DFT results

With PBE0-D3(BJ)/SMD//B3LYP-D4, we obtain for the aqueous cleavage of the Si-Br bond of Si(SiH3)3-Br (a cluster model of silicon after a halogen's etch) by HF2⁻ (1 further explicit water, etchant at 1 mol/L, associative path) (remark: this method missed its lab check; no saddle was found, so a constrained structure stands in for it; in ωB97M-V/SMD it lies below a neighboring minimum, so is no barrier from that side; with so few waters the separated reactants lie too high, so the etchant seems too reactive) a ΔG‡(TS1) vs. separated reactants (Si–F formation, 25 °C) of 32.8 kJ/mol. With r2SCAN+rVV10 on rev-vdW-DF2 geometries, we obtain for an ordered monolayer of the alcohol C8H18O (R-OH → RO* + ½ H2, R = octyl) on bare Ir(111) surface (molecules packed at 5.24 per nm², 1 to a cell) (remark: this kind of calculation missed its lab check; such changes were mostly too negative) a work function difference (coated minus uncoated) of -1.30 eV. Calculations on a single O2 molecule in an interstitial position in amorphous 2:1 In-Zn oxide with HSE06 (remark: a learned potential made the glass; not checked against measurements, and a related check on crystals missed) yield a standard deviation of the effective U across sites neighboring voids of 0.42 eV. With LC-ωPBE-D3(BJ)/SMD//B3LYP-D4, we obtain for the aqueous cleavage of the Si-O bond of SiF3-OAl(OH)2(H2O) (a cluster model of a silicate of Al) by water (3 further explicit waters, in pure water, associative path) (remark: this method missed its lab check; the metal has fewer neighbors than in many solids, so may react far more easily than its film; the metal may hold too few waters; forms with a further bridge, which can be much lower, were left out) a maximum Gibbs energy rise from the reactants or any minimum to a later transition state at 25 °C of 45.7 kJ/mol and a log10 of the reaction rate per bond in 1/s from the Eyring equation for pure water at 25 °C of 4.8. With r2SCAN on r2SCAN+rVV10 geometries, we obtain for 2H-MoSe2 (P63/mmc) with Sb on 1% of the Se sites (3.2×10²⁰ cm⁻³) (bulk layered crystal, periodic array of neutral dopants, at the undoped r2SCAN+rVV10 lattice, no spin-orbit coupling) (remark: the same calculation in HSE06 missed its lab check) an optical effective mass m*_opt (undoped host, rigid bands, same hole concentration) of 0.960 m_0 and an unscreened plasma frequency ħω_p (rigid-band model of the undoped host, same hole density) of 0.681 eV. Calculations on B on C's site next to a vacancy of Si in 4H-SiC (P63mc) (on the hexagonal site of Si and the quasi-cubic site of C, net spin 2 μB at charge -1 and 1 μB at charge -2) with HISS (remark: the same atoms are lower as another defect; from an extrapolated curve; such barriers missed their lab check, and real ones can be far lower) yield a classical barrier to electron trapping by the defect in charge state -1, from configuration-coordinate curves of 0.14 eV. With LAK on r2SCAN geometries, we obtain for an O atom (bonded to 2 Ga and 2 Zn; 3.06 Å from the defect) at an O vacancy (charge +2; the missing O was bonded to 2 Ga and 1 Zn; nearest metals Zn at 1.5 Å, Ga at 2.1 Å, Ga at 2.9 Å, Zn at 3.1 Å and Ga at 3.3 Å) in amorphous GaZnO_x (Ga/Zn = 1/1) (remark: such values missed their lab check; a learned potential made the glass; includes a lasting rearrangement of the glass) a nuclear quadrupole coupling constant C_Q of ¹⁷O of 2.01 MHz. With r2SCAN + transition-state theory, we obtain for interstitial hydrogen in amorphous indium tin zinc oxide (In:Sn:Zn = 4:1:1) (number of atoms: 150, sample index: 3) (remark: a learned potential made the glass; the activation energy is too high, to judge by measurements on In-Ga-Zn oxides) an activation energy for defect diffusion (charge +1, 100–400 °C) of 1.09 eV and a log10 of the pre-exponential factor of the diffusion coefficient in cm²/s, q = +1, from 100 to 400 °C of -1.2. Calculations on the band of the bend of OH bonded to Si (mixed with the Si-O stretch of OH bonded to Si; motion of the slab's own bonds; the 2nd highest in wavenumber of 3 such; one mode per cell) at the reacting site before the step Hf-O-H* + ZrCl4 → Hf-O-ZrCl3* + HCl (earlier: HfCl4 binds at O-H and loses Cl as HCl, then H2O replaces the grafted group's Cl with OH, releasing HCl (three times)) on α-cristobalite SiO2(101) with 4.9 single silanols per nm² (1.6 nm² cell) with rev-vdW-DF2 (remark: not checked against measurements) yield an infrared intensity per cell for polarization perpendicular to the surface of 3.1 km/mol. Calculations on MoCl4 + CH3SH → Mo(CH3S)Cl3 + HCl (gas-phase protonolysis) with r2SCAN-D4//ωB97X-D3(BJ) (remark: the same calculation in ωB97M-V missed its lab check on transition metals' reaction enthalpies) yield an enthalpy change of the reaction at 298 K of 7.2 kJ/mol. With r2SCAN on HSE06 geometries, we obtain for Sr on Hf's site next to a vacancy of O in monoclinic HfO2 (P21/c) (charge -1, spin 1/2, on the O site with 3 Hf at a mean 2.08 Å, about C1 symmetry, nucleus: O with 3 Hf at 2.06 to 2.13 Å, 2.13 Å from the atom with the most spin) (remark: in a test radical the isotropic part was over 25% off the all-electron value) an isotropic hyperfine parameter a for ¹⁷O of -10.6 MHz and a ¹⁷O dipolar hyperfine coupling T (A∥ = a_iso + 2T) of -2.70 MHz. Calculations on a 6-layer stack of WS2 in AbA BcB AbA BcB CaC AbA stacking (sites lettered from the bottom, anions in capitals) with optB86b-vdW (remark: not checked against measurements) yield an energy of the valence band top measured from the vacuum level above of -5.414 eV and a CBM energy referenced to the top-surface vacuum level of -4.351 eV. Calculations on an O atom (of a hydroxyl; neighbours Zn at 2.08 Å (which has 4 O), In at 2.15 Å (6 O), In at 2.32 Å (6 O); H at 0.999 Å; 1.0 Å from the defect) at interstitial H (charge +1; as a hydroxyl; nearest metals In at 2.5 Å, Zn at 2.5 Å, Zn at 2.8 Å, In at 2.9 Å and In at 3.0 Å) in amorphous multicomponent oxide with In, Ga and Zn cations in a mole ratio of 3:2:1 (1 eV line broadening, absolute energy scale set by the measured peak of ZnO) with LAK with a full core hole on r2SCAN geometries (remark: such values missed their lab check; a learned potential made the glass) yield an O K-edge onset energy (σ = 0.25 Mb) of 533.00 eV, an O K-edge XAS intensity-weighted average energy (IWAE, 528–548 eV) of 539.56 eV, an O K-edge XANES peak energy (peak 1 of 3) of 534.5 eV, an E_peak (O K-edge XAS, 2nd of 3 peaks) of 539.3 eV and an O K-edge XANES peak position (peak 3 of 3) of 545.3 eV. Calculations on the reaction NH2N(CH3)2(g) → NH2* + N(CH3)2* (dissociative adsorption; NH2 goes to the In rest atom and N(CH3)2 to the In adatom) at an adatom and the nearest rest atom (bare In and bare In) on clean InN(0001)-(2×2) surface with In adatoms (surface cell area 1.30 nm²) with RPBE//r2SCAN+rVV10 (remark: not checked against measurements; its electronic state is in doubt) yield a product energy referenced to the separated reactants of -1.96 eV. Calculations on CH3OH adsorbed on Ru(0001) precovered with 11.8 F per nm² (1.02 nm² cell) with r2SCAN+rVV10//rev-vdW-DF2 (remark: the same calculation in rev-vdW-DF2 missed its lab check on clean surfaces) yield an adsorption energy ΔE_ads (exothermic negative) of -1.51 eV and an E_ads − E_ads(clean surface), positive if weaker of -0.59 eV. With HSE06, we obtain for a C vacancy with added 2 H near the interface of nitrided SiO2 on the polar faces of 4H-SiC (3.8 Å into 4H-SiC from interface 1, Si face (0001) of 4H-SiC against nitrided SiO2) (remark: one site in one model; not checked against measurements) a passivation energy (negative if exothermic) relative to molecular H2, for EF at the 4H-SiC mid-gap of -0.23 eV. Calculations on the oxygen-beryllium pair (OAs–BeAl) in zinc-blende aluminum arsenide (F-43m) (charge 0, C3v symmetry, atom: the defect's Be, with 3 As as neighbours) with r²SCAN yield an on-site force constant along the stiffest axis (all other atoms fixed) of 9.51 eV/Å², a self-force constant along the middle principal axis with the rest of the lattice frozen of 9.49 eV/Å² and a minimum principal value of the onsite force-constant tensor Φii (all other atoms clamped) of 3.03 eV/Å². With r2SCAN-D4//ωB97X-D3(BJ), we obtain for gaseous RhCl3(CO) a singlet–triplet gap (ET − ES) of 8.3 kJ/mol. With r2SCAN ΔSCF on HSE06 geometries, we obtain for an O atom (bonded to 2 Zr at 2.11 to 2.41 Å and 2 Hf at 2.16 to 2.27 Å; 2.2 Å from the defect's centre; 5.1 Å into the orthorhombic Hf0.5Zr0.5O2 from the interface) at an O vacancy (charge +2; 5.9 Å into the orthorhombic Hf0.5Zr0.5O2 from the interface) in a stack of orthorhombic-phase (100) Hf0.5Zr0.5O2 on top of a-SiO2 (remark: atoms' shifts narrowly missed their lab check; one small model of the interface; the alloy is an ordered stand-in) an O 1s core-level shift vs. the average line in pristine orthorhombic Hf0.5Zr0.5O2 of 0.77 eV. With transition-state theory with Eckart tunneling on ωB97M-V//ωB97X-D3(BJ), we obtain for the gas-phase protolysis Ni(CH2CHCH2)Cp + CH3CH2OH → Ni(CH2CHCH2)(CH3CH2O) + CpH (remark: this method missed its lab check on rates) a log10 of the high-pressure-limit rate constant (cm³ molecule⁻¹ s⁻¹) at 100 °C of -27.3, a log10 of the high-pressure-limit rate constant (cm³ molecule⁻¹ s⁻¹) at 200 °C of -24.2, a log10 of the high-pressure-limit rate constant (cm³ molecule⁻¹ s⁻¹) at 300 °C of -22.5 and a log10 of the high-pressure-limit rate constant (cm³ molecule⁻¹ s⁻¹) at 400 °C of -21.3. With HISS, we obtain for lanthanum-site strontium (SrLa) in rhombohedral lanthanum aluminate (R-3c) (spin-polarized, total moment 1 μB at charge state 0 and 0 μB at charge state -1) (remark: from an extrapolated curve; such barriers missed their lab check, and real ones can be far lower) a classical barrier to hole trapping by the defect in charge state -1, from configuration-coordinate curves of 0.07 eV and a ΔEb for h⁺ capture (Marcus), initial charge state -1 of 0.08 eV. With PBEsol + SOC + Landauer transport, we obtain for the [1-10] asymmetric tilt boundary Σ3(441)/(225) in BCC Ta (remark: the same calculation in r2SCAN missed its lab check; may include another fault beside the boundary; a lower structure may exist; may depend on the cell's size) a RA product of 1.11 fΩ m², an average electron reflection coefficient, incident from the (441) grain of 66.0 %, an average electron reflection coefficient, incident from the (225) grain of 66.4 % and a ballistic Landauer conductance per unit area of 0.5958 ×10¹⁵ S/m². With r2SCAN with a full core hole, we obtain for an O atom (neighbours Ga at 1.88 Å (which has 5 O), Ga at 1.90 Å (4 O), Ga at 1.92 Å (4 O)) in amorphous InGaO_x (In/Ga = 1/2) (no defects, quench #4, broadening = 1 eV, energy calibrated to expt. ZnO peak) (remark: not checked against measurements; a learned potential made the glass) a cross section at the 1st of 4 maxima in the O K-edge NEXAFS spectrum of 1.30 Mb, an O K-edge absorption cross section at the 2nd of 4 peaks of 0.90 Mb, an O K-edge XANES peak cross-section (peak 3 of 4) of 0.72 Mb and an absolute height of the 4th of 4 oxygen K-edge XAS peaks of 0.38 Mb. With r2SCAN+rVV10, we obtain for the Zn_n cluster (n = 6) adsorbed on a 1T-phase HfS2 monolayer (most favorable adsorption geometry found, cluster unreacted with the surface) (remark: this method missed its lab check; a larger cell may hold a lower, longer shape) an energy gain per atom on clustering of isolated adatoms (positive if clustering is favourable) of 0.65 eV, an energy cost of splitting off one atom as an isolated adatom of 0.86 eV, a formation energy per atom with respect to bulk metal of 0.86 eV, an Eb = (E_slab + n E_atom − E_cluster/slab)/n of 0.83 eV, a reaction energy for dissociation into adsorbed fragments of 4 and 2 atoms of 1.09 eV and a reaction energy for dissociation into adsorbed fragments of 3 and 3 atoms of 0.62 eV.